DFT results

Compound & Symmetry & System & Method & Result \\
\hline
C49 TiSi2 & Cmcm & +2% biaxial strain in the (100) plane, other dimensions held & SevenNet-0 (machine-learned potential) & energy relative to the unstrained cell 9.362 meV/atom; mean in-plane stress, positive in tension 4.944 GPa \\
lanthanum oxyselenide (La$_{2}$O$_{2}$Se) & I4/mmm, no. 139 & biaxially strained by +1% in the (001) plane, cell otherwise fixed & PET-OMat-S (machine-learned potential) & energy relative to the unstrained cell 2.324 meV/atom; mean in-plane stress, positive in tension 1.681 GPa \\
At$_{3}$CsRb$_{2}$ & P-3m1, no. 164 & (0001) plane strained biaxially by +1% & MS0 & energy relative to the unstrained cell 0.351 meV/atom; mean in-plane stress, positive in tension 0.102 GPa \\
Ag$_{2}$CuSbTe$_{4}$ & I-42m, no. 121 & +1% axial strain in the [100] direction & hybrid DFT (HSE06) & energy relative to the unstrained cell 0.253 meV/atom; uniaxial stress, positive in tension 0.265 GPa \\